Simulation summary

1. In2Ga2SSe3, sheet, +2.4% biaxial strain in its plane: DFT-PBEsol (remark: doubtful) ionization energy 5.81 eV
2. Bi2Te3, 2D slab: DFT-r2SCAN ionization energy 5.64 eV
3. InS, 2D slab, lattice parameters set to InSe values: DFT-PBEsol ionization energy 6.15 eV
4. Zn2NBr, 2D slab, ε_biax = -1% in plane: DFT-PBE (remark: doubtful) ionization energy 4.14 eV
5. GeBi2SeTe3, 2D slab: DFT-PBEsol (remark: doubtful) ionization energy 5.81 eV
6. MoTe2, 2D slab, uniaxial strain of +4.8% parallel to the shortest primitive vector, no Poisson relaxation: DFT-PBE ionization energy 4.90 eV
7. PtSe2, sheet, +1.5% biaxial strain in its plane: PBEsol+SOC ionization energy 5.64 eV
8. Re3Te2Se2Br, 2D slab, ε_biax = +1.5% in plane: DFT-PBE ionization energy 6.00 eV